Simulation summary

gas-phase reaction BMe2(NHiPr) → BMe2(NH2) + propene | transition-state theory on PBE0-D3(BJ) (remark: not checked against measurements) | base-10 logarithm of the high-pressure limiting rate constant (in s⁻¹) at 200 °C: -24.0 | base-10 logarithm of the high-pressure limiting rate constant (in s⁻¹) at 300 °C: -17.3 | base-10 logarithm of the high-pressure limiting rate constant (in s⁻¹) at 400 °C: -12.6
gas-phase reaction AlMe2(NEtMe) → AlHMe2 + MeN=CHMe | transition-state theory on CCSD(T)//PBE0-D3(BJ) (remark: not checked against measurements; the saddle lies below the separated products) | base-10 logarithm of the high-pressure limiting rate constant (in s⁻¹) at 200 °C: -4.1 | base-10 logarithm of the high-pressure limiting rate constant (in s⁻¹) at 300 °C: -1.0 | base-10 logarithm of the high-pressure limiting rate constant (in s⁻¹) at 400 °C: 1.1
gas-phase reaction SnH3Br → SnH2 + HBr | transition-state theory on PBE0-D3(BJ) (remark: not checked against measurements; the saddle lies below the separated products) | base-10 logarithm of the high-pressure limiting rate constant (in s⁻¹) at 200 °C: -5.9 | base-10 logarithm of the high-pressure limiting rate constant (in s⁻¹) at 300 °C: -2.4 | base-10 logarithm of the high-pressure limiting rate constant (in s⁻¹) at 400 °C: 0.0
the gas-phase reaction Ta(NtBu)(NEtMe)3 → Ta(NtBu)H(NEtMe)2 + MeN=CHMe | transition-state theory on ωB97M(2)//PBE0-D3(BJ) (remark: not checked against measurements) | base-10 logarithm of the high-pressure limiting rate constant (in s⁻¹) at 200 °C: -7.4 | base-10 logarithm of the high-pressure limiting rate constant (in s⁻¹) at 300 °C: -3.8 | base-10 logarithm of the high-pressure limiting rate constant (in s⁻¹) at 400 °C: -1.2